Relaxed structures from a DFT study of OH adsorbed on Si-terminated NiSi2(111) precovered with 15.6 Si per nm²

They can include metastable forms and reference structures, such as a clean host or a free molecule. Learned potentials proposed many of the starting structures, and made any amorphous part.

A slab (HNi36OSi90), relaxed in rev-vdW-DF2 with the first 54 atoms held:
128
Lattice="11.5344 0 0 -5.7672 9.9891 0 0 0 30" pbc="T T F"
Si 0 2.22 6
Si 3.845 2.22 6
Si 7.69 2.22 6
Si -1.922 5.55 6
Si 1.922 5.55 6
Si 5.767 5.55 6
Si -3.845 8.879 6
Si 0 8.879 6
Si 3.845 8.879 6
Ni 1.922 1.11 6.785
Ni 5.767 1.11 6.785
Ni 9.612 1.11 6.785
Ni 0 4.44 6.785
Ni 3.845 4.44 6.785
Ni 7.69 4.44 6.785
Ni -1.922 7.769 6.785
Ni 1.922 7.769 6.785
Ni 5.767 7.769 6.785
Si 0 0 7.57
Si 3.845 0 7.57
Si 7.69 0 7.57
Si -1.922 3.33 7.57
Si 1.922 3.33 7.57
Si 5.767 3.33 7.57
Si -3.845 6.659 7.57
Si 0 6.659 7.57
Si 3.845 6.659 7.57
Si 1.922 1.11 9.139
Si 5.767 1.11 9.139
Si 9.612 1.11 9.139
Si 0 4.44 9.139
Si 3.845 4.44 9.139
Si 7.69 4.44 9.139
Si -1.922 7.769 9.139
Si 1.922 7.769 9.139
Si 5.767 7.769 9.139
Ni 0 0 9.924
Ni 3.845 0 9.924
Ni 7.69 0 9.924
Ni -1.922 3.33 9.924
Ni 1.922 3.33 9.924
Ni 5.767 3.33 9.924
Ni -3.845 6.659 9.924
Ni 0 6.659 9.924
Ni 3.845 6.659 9.924
Si 0 2.22 10.709
Si 3.845 2.22 10.709
Si 7.69 2.22 10.709
Si -1.922 5.55 10.709
Si 1.922 5.55 10.709
Si 5.767 5.55 10.709
Si -3.845 8.879 10.709
Si 0 8.879 10.709
Si 3.845 8.879 10.709
Si -1.883 3.323 12.262
Si 1.935 3.322 12.26
Si 5.792 3.325 12.28
Si -3.819 6.644 12.287
Si 0.025 6.629 12.263
Si 3.869 6.644 12.287
Si -5.742 9.974 12.286
Si -1.907 9.969 12.28
Si 1.954 9.97 12.283
Ni 0.025 2.219 13.058
Ni 3.84 2.221 13.051
Ni 7.744 2.226 13.057
Ni -1.884 5.527 13.06
Ni 1.934 5.527 13.059
Ni 5.794 5.531 13.093
Ni 0.021 8.828 13.058
Ni -3.816 8.864 13.094
Ni 3.865 8.867 13.094
Si 5.79 1.096 13.66
Si 1.927 1.101 13.865
Si 9.661 1.103 13.868
Si 0.028 4.422 13.898
Si 3.853 4.439 13.864
Si 7.735 4.441 13.874
Si -1.902 7.728 13.876
Si 1.952 7.729 13.869
Si 5.793 7.754 13.894
Si 0.042 2.212 15.414
Si 3.851 2.214 15.398
Si 7.77 2.218 15.403
Si -1.865 5.516 15.417
Si 1.949 5.515 15.415
Si 0.04 8.808 15.406
Si 5.811 5.514 15.458
Si -3.792 8.859 15.459
Si 3.878 8.859 15.457
Ni 5.816 1.081 15.885
Ni 1.939 1.096 16.236
Ni 9.683 1.099 16.24
Ni 3.865 4.43 16.235
Ni 7.764 4.429 16.249
Ni 1.967 7.712 16.24
Ni 0.047 4.411 16.287
Ni -1.878 7.709 16.252
Ni 5.813 7.743 16.264
Si 3.985 0.029 16.776
Si 7.645 0.025 16.777
Si 5.812 3.195 16.773
Si -1.881 3.299 17.023
Si 1.974 3.299 17.018
Si -3.806 6.634 17.02
Si 0.046 6.636 17.025
Si 3.891 6.635 17.012
Si -5.725 9.959 17.012
Si 1.836 1.145 18.686
Si 9.707 1.142 18.685
Si 0.01 4.425 18.696
Si 3.771 4.483 18.683
Si 7.786 4.478 18.697
Si -1.915 7.652 18.701
Si 1.938 7.662 18.686
Si 5.775 7.76 18.684
Si 3.882 0.003 19.108
Si 7.666 0.007 19.118
Si 5.778 3.274 19.107
Si -1.875 3.33 19.698
Si 1.907 3.333 19.681
Si 0.019 6.604 19.693
Si 3.861 6.647 19.693
Si 7.695 6.645 19.714
Si 5.776 9.971 19.697
Si 5.761 1.091 20.035
O 5.649 1.017 21.695
H 6.357 1.434 22.213

A slab (HNi36OSi90), relaxed in rev-vdW-DF2 with the first 54 atoms held:
128
Lattice="11.5344 0 0 -5.7672 9.9891 0 0 0 30" pbc="T T F"
Si 0 2.22 6
Si 3.845 2.22 6
Si 7.69 2.22 6
Si -1.922 5.55 6
Si 1.922 5.55 6
Si 5.767 5.55 6
Si -3.845 8.879 6
Si 0 8.879 6
Si 3.845 8.879 6
Ni 1.922 1.11 6.785
Ni 5.767 1.11 6.785
Ni 9.612 1.11 6.785
Ni 0 4.44 6.785
Ni 3.845 4.44 6.785
Ni 7.69 4.44 6.785
Ni -1.922 7.769 6.785
Ni 1.922 7.769 6.785
Ni 5.767 7.769 6.785
Si 0 0 7.57
Si 3.845 0 7.57
Si 7.69 0 7.57
Si -1.922 3.33 7.57
Si 1.922 3.33 7.57
Si 5.767 3.33 7.57
Si -3.845 6.659 7.57
Si 0 6.659 7.57
Si 3.845 6.659 7.57
Si 1.922 1.11 9.139
Si 5.767 1.11 9.139
Si 9.612 1.11 9.139
Si 0 4.44 9.139
Si 3.845 4.44 9.139
Si 7.69 4.44 9.139
Si -1.922 7.769 9.139
Si 1.922 7.769 9.139
Si 5.767 7.769 9.139
Ni 0 0 9.924
Ni 3.845 0 9.924
Ni 7.69 0 9.924
Ni -1.922 3.33 9.924
Ni 1.922 3.33 9.924
Ni 5.767 3.33 9.924
Ni -3.845 6.659 9.924
Ni 0 6.659 9.924
Ni 3.845 6.659 9.924
Si 0 2.22 10.709
Si 3.845 2.22 10.709
Si 7.69 2.22 10.709
Si -1.922 5.55 10.709
Si 1.922 5.55 10.709
Si 5.767 5.55 10.709
Si -3.845 8.879 10.709
Si 0 8.879 10.709
Si 3.845 8.879 10.709
Si -1.899 3.317 12.277
Si 1.946 3.319 12.277
Si 5.791 3.316 12.275
Si -3.82 6.645 12.276
Si 0.027 6.647 12.277
Si 3.87 6.643 12.277
Si -5.745 9.974 12.277
Si -1.9 9.976 12.276
Si 1.946 9.972 12.275
Ni 0.023 2.208 13.078
Ni 3.867 2.208 13.065
Ni 7.713 2.204 13.071
Ni -1.895 5.537 13.075
Ni 1.948 5.539 13.07
Ni 5.794 5.535 13.065
Ni -3.823 8.866 13.065
Ni 0.023 8.867 13.065
Ni 3.868 8.861 13.062
Si 1.951 1.094 13.861
Si 5.787 1.095 13.861
Si 9.635 1.086 13.851
Si 0.032 4.431 13.862
Si 3.872 4.427 13.864
Si 7.712 4.427 13.855
Si -1.899 7.761 13.861
Si 1.945 7.757 13.867
Si 5.791 7.753 13.861
Si 0.042 2.198 15.42
Si 3.881 2.197 15.417
Si 7.724 2.191 15.412
Si -1.879 5.535 15.419
Si 1.968 5.529 15.426
Si 5.812 5.524 15.417
Si 3.886 8.848 15.415
Si -3.807 8.86 15.416
Si 0.038 8.857 15.418
Ni 1.964 1.086 16.22
Ni 5.808 1.084 16.221
Ni 9.653 1.063 16.228
Ni 3.901 4.412 16.227
Ni 7.739 4.41 16.232
Ni -1.88 7.75 16.221
Ni 1.972 7.745 16.231
Ni 5.817 7.737 16.222
Ni 0.059 4.425 16.25
Si -1.864 3.293 16.821
Si 1.976 3.302 16.974
Si 5.811 3.3 16.974
Si -3.799 6.638 16.972
Si 0.038 6.65 16.977
Si 3.89 6.634 16.97
Si -5.72 9.958 16.968
Si -1.884 9.968 16.968
Si 1.954 9.965 16.973
Si 1.871 1.141 18.64
Si 5.715 1.138 18.638
Si 9.561 1.164 18.638
Si 3.794 4.479 18.636
Si 7.626 4.478 18.642
Si -1.974 7.804 18.64
Si 1.884 7.799 18.64
Si 5.707 7.803 18.631
Si -0.062 4.462 18.666
Si 9.546 3.376 19.549
Si 3.797 0.03 19.594
Si 7.647 0.027 19.585
Si 11.478 0.028 19.573
Si 1.883 3.363 19.58
Si 5.708 3.363 19.588
Si -0.037 6.696 19.579
Si 3.8 6.69 19.605
Si 7.629 6.698 19.58
O -1.912 3.422 21.215
H 8.885 3.035 21.717

A slab (HNi36OSi90), relaxed in rev-vdW-DF2 with the first 54 atoms held:
128
Lattice="11.5344 0 0 -5.7672 9.9891 0 0 0 30" pbc="T T F"
Si 0 2.22 6
Si 3.845 2.22 6
Si 7.69 2.22 6
Si -1.922 5.55 6
Si 1.922 5.55 6
Si 5.767 5.55 6
Si -3.845 8.879 6
Si 0 8.879 6
Si 3.845 8.879 6
Ni 1.922 1.11 6.785
Ni 5.767 1.11 6.785
Ni 9.612 1.11 6.785
Ni 0 4.44 6.785
Ni 3.845 4.44 6.785
Ni 7.69 4.44 6.785
Ni -1.922 7.769 6.785
Ni 1.922 7.769 6.785
Ni 5.767 7.769 6.785
Si 0 0 7.57
Si 3.845 0 7.57
Si 7.69 0 7.57
Si -1.922 3.33 7.57
Si 1.922 3.33 7.57
Si 5.767 3.33 7.57
Si -3.845 6.659 7.57
Si 0 6.659 7.57
Si 3.845 6.659 7.57
Si 1.922 1.11 9.139
Si 5.767 1.11 9.139
Si 9.612 1.11 9.139
Si 0 4.44 9.139
Si 3.845 4.44 9.139
Si 7.69 4.44 9.139
Si -1.922 7.769 9.139
Si 1.922 7.769 9.139
Si 5.767 7.769 9.139
Ni 0 0 9.924
Ni 3.845 0 9.924
Ni 7.69 0 9.924
Ni -1.922 3.33 9.924
Ni 1.922 3.33 9.924
Ni 5.767 3.33 9.924
Ni -3.845 6.659 9.924
Ni 0 6.659 9.924
Ni 3.845 6.659 9.924
Si 0 2.22 10.709
Si 3.845 2.22 10.709
Si 7.69 2.22 10.709
Si -1.922 5.55 10.709
Si 1.922 5.55 10.709
Si 5.767 5.55 10.709
Si -3.845 8.879 10.709
Si 0 8.879 10.709
Si 3.845 8.879 10.709
Si 0.055 0.002 12.277
Si -1.902 3.315 12.284
Si 1.942 3.305 12.266
Si 5.784 3.306 12.285
Si -3.823 6.637 12.283
Si 0.015 6.636 12.277
Si 3.875 6.641 12.283
Si -1.905 9.967 12.265
Si 1.951 9.979 12.281
Ni 3.85 2.188 13.049
Ni 3.911 8.886 13.037
Ni 0.028 2.221 13.082
Ni 7.709 2.197 13.083
Ni -1.899 5.533 13.079
Ni 1.939 5.508 13.061
Ni 5.781 5.525 13.084
Ni -3.805 8.854 13.08
Ni 0.005 8.867 13.059
Si 1.96 7.76 13.684
Si 1.936 1.084 13.88
Si 5.769 1.095 13.851
Si 9.648 1.108 13.869
Si 0.015 4.428 13.906
Si 3.86 4.394 13.854
Si 7.713 4.421 13.879
Si -1.894 7.74 13.9
Si 5.81 7.748 13.864
Si 0.039 2.221 15.441
Si 3.846 2.161 15.402
Si 7.705 2.171 15.441
Si -1.888 5.514 15.449
Si 1.952 5.52 15.416
Si 5.778 5.506 15.441
Si -3.779 8.828 15.438
Si 0.045 8.831 15.41
Si 3.957 8.892 15.384
Ni 2.056 7.78 15.91
Ni 1.947 1.062 16.245
Ni 5.77 1.077 16.203
Ni 9.676 1.116 16.245
Ni 3.869 4.361 16.205
Ni 7.717 4.4 16.24
Ni 5.846 7.737 16.24
Ni 0.047 4.463 16.31
Ni -1.829 7.709 16.298
Si 3.845 6.639 16.832
Si 1.963 9.905 16.825
Si 0.222 6.733 16.946
Si -1.902 3.31 17.01
Si 1.94 3.281 16.985
Si 5.783 3.277 16.968
Si -3.807 6.606 17.002
Si -1.902 9.94 16.981
Si 5.785 9.941 17
Si 5.516 1.003 18.642
Si 3.653 4.236 18.642
Si 1.72 0.961 18.665
Si 9.458 0.956 18.66
Si -0.227 4.268 18.693
Si 7.497 4.299 18.659
Si -2.157 7.611 18.682
Si 5.582 7.673 18.655
Si 1.356 7.406 19.025
Si 1.679 9.748 19.23
Si 3.552 6.515 19.252
Si 1.708 3.154 19.606
Si 5.563 3.176 19.623
Si 7.427 6.502 19.641
Si -2.15 9.833 19.603
Si 9.374 3.127 19.654
Si 5.579 9.846 19.671
Si -0.52 6.327 19.878
O -0.838 6.151 21.495
H -1.674 5.717 21.743
